Simulation summary

At the LDA level, a ZnNi2ScY(100) slab in Imm2 (10.3 Å film) shows a density of states within about 0.2 eV of the Fermi energy of 0.713 states/eV per atom.
At the GGA-PBEsol level, a NiRb3O2(100) slab in P42/mnm (12.5 Å film) shows a work function of 1.95 eV.
At the GGA-PBEsol level, Ti_Cr (site 1 of 2) in Cr3Se4 in P-1 (1 in 12) shows a substitution energy of -1.55 eV.
At the optB88-vdW level, an YMg2As2(10-11) slab in P-3m1 (13.1 Å film) (remark: doubtful: it includes the strain energy of another functional's geometry) shows a surface energy γ of 0.74 J/m².
At the OFR2 level, Cd2Sn4Te3S3 in Amm2 shows a density of states within about 0.4 eV of the Fermi energy of 0.157 states/eV per atom.
At the LDA level, vanadium incorporated on the Ga sublattice in cubic GaAs (1 in 16) shows a total spin moment per cell of 2 Bohr magnetons and a highest spin magnetic moment among all atomic sites of 1.928 Bohr magnetons.
According to r²SCAN, Zn_Pd in Pd2P in Fm-3m (1 in 16) has a density of states within about 0.4 eV of the Fermi energy of 0.560 states/eV per atom.
At the GGA-PBEsol level, PbSe2 in Pa-3 shows a V/N of 30.4 A^3/atom.
According to r²SCAN, neutral Zn_Al (site 2 of 4) in Al5Zn3Sr2 in P-4m2 (30-atom cell) (remark: doubtful) has a density of states within about 0.4 eV of the Fermi energy of 0.342 states/eV per atom.
According to HSE, neutral Ba_i in cubic BaF2 (24-atom cell, Ba-rich) has an E_f of 3.80 eV.
According to GGA-PBEsol, neutral Va_Sb in CuRbCs4Sb2 in R-3m (32-atom cell, from the pure elements) has an E_f of 3.12 eV.
According to r²SCAN+D3(BJ), a SrHOI(010) slab in Pnma (8.4 Å film) has a surface energy γ of 0.56 J/m².
At the PBEsol+SOC level, neutral Na_i in PuNa3O4 in Fmmm (32-atom cell) (remark: doubtful: the moment doesn't fit the electron count, so bands are partly filled on this k-mesh) shows a total spin moment per cell of 11.82 Bohr magnetons, a highest spin magnetic moment among all atomic sites of 3.182 Bohr magnetons and a largest orbital moment magnitude on any atom of 2.059 Bohr magnetons.
According to r²SCAN, neutral B_i in NbTi4HfN6 in Pm (24-atom cell) has a maximum host-atom displacement of 0.448 Å.
According to r²SCAN, Cd substituting for Pd in Ti2PtPd in Cmmm (1 in 8) has a density of states within about 0.4 eV of the Fermi energy of 1.046 states/eV per atom.
At the r²SCAN-L level, Ag_Mg (6-fold site) in RhMg4Ca in Pmma (1 in 16) shows a density of states within about 0.4 eV of the Fermi energy of 0.513 states/eV per atom.